Q: What does r2SCAN+rVV10 give for the reaction Si-C + NH3 → Si-NH2 + H-C of one molecule with one Si-C bond in amorphous SiOCN (hydrogen content 11 at.%, cell composition Si40O40N18C10H14) (attack on Si bonded to 1 O and 3 C, cleaving one typical 1.84 Å bond to C that carries 2 H and 2 Si, at 105°, 109° and 114° to that bond) (remark: barely checked against measurements; the glass is a bond-switching model; probably about 0.2 eV too low, to judge by coupled cluster on molecules)?
A: The transition-state energy (relative to the free gas and the empty glass) is 2.51 eV.

Q: What does r2SCAN with HSE06 band edges give for the point defect As_Zr in zircon (ZrSiO4) (remark: this method missed its lab check)?
A: The highest stable charge is 1 e and the lowest stable charge is -1 e.

Task: estimate the DFT-HSE06 result for interstitial Ar in B-Ta2O5 (space group C2/c) (remark: this charge state isn't settled).
Answer: distance from the Ar atom to its nearest neighbour, O (charge +4) 2.53 Å, distance from the Ar atom to its nearest neighbour, O (charge 0) 2.34 Å and distance from the Ar atom to its nearest neighbour, O (charge -1) 2.34 Å

Q: What does TASK give for an O vacancy near the interface of Al2O3 on cation-terminated In0.5Ga0.5As(001) (5.8 Å into the amorphous Al2O3 from interface 2, the lower cation-terminated (001) face of In0.5Ga0.5As against Al2O3, at a site bonded to 3 Al) (remark: one site in one model; shallow levels aren't counted; a nearby site is lower; a lower state of another sort isn't counted; a lower structure may be missing)?
A: The stable charge with the Fermi level at the VBM of In0.5Ga0.5As is 2 e and the stable charge with the Fermi level at the CBM of In0.5Ga0.5As is 0.00 e.

Q: What does binary-encounter-Bethe (BEB) theory on Hartree-Fock orbitals with an ωB97M-V threshold give for gaseous RhCl (name: rhodium monochloride) (remark: not checked against measurements; Hartree-Fock's electronic state may differ from DFT's)?
A: The total electron-impact ionization cross section at 10 eV is 0.118 Å², the total electron-impact ionization cross section at 12 eV is 0.784 Å², the total electron-impact ionization cross section at 15 eV is 2.23 Å², the total electron-impact ionization cross section at 20 eV is 4.43 Å², the total electron-impact ionization cross section at 30 eV is 7.05 Å² and the total electron-impact ionization cross section at 50 eV is 9.02 Å².

Q: What does HSE06 on r2SCAN geometries give for a Zn atom (bonded to 4 O at 1.86 to 2.08 Å) in amorphous-phase InGaZnO4 (pristine, quenched model 4) (remark: such values missed their lab check; a learned potential made the glass)?
A: The quadrupole coupling C_Q of ⁶⁷Zn is -22.5 MHz.

Q: What does LC-ωPBE-D3(BJ)/SMD//B3LYP-D4 give for aqueous-phase Si–H bond breaking induced by F⁻ in the Si(SiH3)(OH)2–H cluster representing Si (3 added explicit waters, c(etchant) = 1 mol/L, along the associative path) (remark: this method missed its lab check)?
A: The Gibbs energy barrier at 25 °C (largest rise from the reactants or any minimum reached first) is 80.4 kJ/mol and the log10 of the Eyring rate per bond in s⁻¹ (25 °C, 1 mol/L of etchant) is -1.3.

Task: estimate the B2GP-PLYP-D3(BJ)//ωB97X-D3(BJ) result for gaseous SnMe3(OMe) (name: methoxotrimethyltin) (remark: not checked against measurements).
Answer: vertical ionization energy 9.25 eV and adiabatic ionization energy 8.64 eV